Simulation summary

[HSE] monoclinic ZrO2, nickel interstitial, net charge +2 e: radial distance R of the 2 nearest O atoms from Ni = 1.84 Å, Ni–O bond-stretching stiffness for each of the 2 O atoms closest to Ni = 11.2 eV/Å², interatomic distance r(Ni–O) to the 3rd through 4th closest O atoms = 1.86 Å, radial force constant per pair for the 3rd to 4th shortest Ni–O distances = 12.1 eV/Å², radial distance R of the 2 nearest Zr atoms from Ni = 2.53 Å, Ni–Zr bond-stretching stiffness for each of the 2 Zr atoms closest to Ni = 6.7 eV/Å²